Simulation summary

Calculations on Bi2BrO4Tm (space group P4/mmm) with r²SCAN yield an elastic shear modulus of 43.9 GPa, a tensile modulus of 111 GPa, a Poisson's ratio ν of 0.26, a mass per unit volume of 8.87 g/cm^3, a bulk modulus under hydrostatic loading of 68.7 GPa and a universal elastic anisotropy index of 1.5.
Calculations on Ni6Pt (space group C2/m) with r²SCAN yield an elastic shear modulus of 97.4 GPa, a tensile modulus of 254 GPa, a Poisson's ratio ν of 0.30, a mass per unit volume of 11.4 g/cm^3, a bulk modulus under hydrostatic loading of 213 GPa and a universal elastic anisotropy index of 0.76.
With r²SCAN, we obtain for MnFeN2 (space group R3m) an elastic shear modulus of 55.5 GPa, a tensile modulus of 149 GPa, a Poisson's ratio ν of 0.34, a mass per unit volume of 5.33 g/cm^3, a bulk modulus under hydrostatic loading of 158 GPa and a universal elastic anisotropy index of 0.57.
With r²SCAN, we obtain for GePt2SiY (space group P4/nmm) an elastic shear modulus of 32.9 GPa, a tensile modulus of 92.0 GPa, a Poisson's ratio ν of 0.40, a mass per unit volume of 10.8 g/cm^3, a bulk modulus under hydrostatic loading of 152 GPa and a universal elastic anisotropy index of 1.6.
Calculations on SrLa2InO (space group P4/mmm) with r2SCAN+rVV10 yield an elastic shear modulus of 40.7 GPa, a tensile modulus of 100 GPa, a Poisson's ratio ν of 0.23, a mass per unit volume of 6.25 g/cm^3, a bulk modulus under hydrostatic loading of 62.8 GPa and a universal elastic anisotropy index of 0.04.
Calculations on Mo6NbTi (space group P4/mmm) with r²SCAN yield an elastic shear modulus of 92.6 GPa, a tensile modulus of 246 GPa, a Poisson's ratio ν of 0.33, a mass per unit volume of 9.39 g/cm^3, a bulk modulus under hydrostatic loading of 240 GPa and a universal elastic anisotropy index of 0.51.
With r²SCAN, we obtain for Au3Mn2Pd2 (space group C2/m) an elastic shear modulus of 46.9 GPa, a tensile modulus of 127 GPa, a Poisson's ratio ν of 0.35, a mass per unit volume of 13.5 g/cm^3, a bulk modulus under hydrostatic loading of 145 GPa and a universal elastic anisotropy index of 0.79.
Calculations on BiGaO2S (space group P4mm) with r²SCAN yield an elastic shear modulus of 45.4 GPa, a tensile modulus of 120 GPa, a Poisson's ratio ν of 0.32, a mass per unit volume of 7.05 g/cm^3, a bulk modulus under hydrostatic loading of 105 GPa and a universal elastic anisotropy index of 1.5.